{"compound": "LiCuS", "space_group": "F-43m", "system": "at 4 GPa", "method": "DFT-PBEsol", "lattice parameter a [Å]": 5.398, "density ρ [g cm⁻³]": 4.330, "average distance from each atom to its closest neighbor [Å]": 2.338, "shortest Cu–neighbor distance in the first coordination shell [Å]": 2.338, "maximum distance from Cu to its first-shell neighbors [Å]": 2.338, "volume strain ε_V [%]": -4.571}
{"compound": "W2MoReSeS7", "system": "nanosheet", "method": "DFT-PBEsol", "lattice parameter a [Å]": 3.177, "b-axis length [Å]": 10.91, "average distance from each atom to its closest neighbor [Å]": 2.398, "separation of the outermost nuclei along the surface normal [Å]": 3.288}
{"compound": "orthorhombic PtNiAgCu5", "space_group": "Pmm2", "system": "ε_[001] = +1.5%, uniaxial", "method": "DFT-PBEsol", "lattice parameter a [Å]": 3.565, "b-axis length [Å]": 3.717, "lattice constant c [Å]": 7.488, "density ρ [g cm⁻³]": 11.37, "average distance from each atom to its closest neighbor [Å]": 2.521, "shortest Ag–neighbor distance in the first coordination shell [Å]": 2.575}
{"compound": "In2GaAlSb4", "space_group": "Cm", "system": "+1.5% biaxial strain in the (001) plane", "method": "DFT-PBE", "lattice parameter a [Å]": 15.28, "b-axis length [Å]": 4.610, "lattice constant c [Å]": 7.803, "density ρ [g cm⁻³]": 5.002, "average distance from each atom to its closest neighbor [Å]": 2.753, "shortest Al–neighbor distance in the first coordination shell [Å]": 2.700}